- reaction Ru(C6H6)(chd)* → Ru(C6H6)* + chd* on Ru(0001) precovered with 10.1 H per nm², 1.59 nm² cell, chd: 1,3-cyclohexadiene: optB88-vdW//rev-vdW-DF2 (remark: the same calculation in rev-vdW-DF2 missed its lab check on clean surfaces' barriers; the search may have missed a lower arrangement of the layer; the clean surface's value is doubtful; only an estimate, as no saddle converged; it binds differently on the clean surface) TS energy shift, covered minus clean surface, gas-referenced 3.93 eV
- CH2 on Se's site in free-standing monolayer 2H-WSe2: rev-vdW-DF2 (remark: not checked against measurements) formation energy when neutral (from graphite, H2 gas and solid Se) 1.71 eV
- CH3 on clean W(110), coverage 0.88 per nm², intact: rev-vdW-DF2 (remark: the same calculation in r2SCAN+rVV10 missed its lab check) binding energy to the surface (negative if bound) -2.71 eV
- HfCl4 adsorbed on a freestanding MoS2 monolayer with one S vacancy per 16 top-layer S sites, coverage 0.72 per nm², intact: r2SCAN+rVV10 (remark: not checked against measurements) binding energy to the surface (negative if bound) -0.52 eV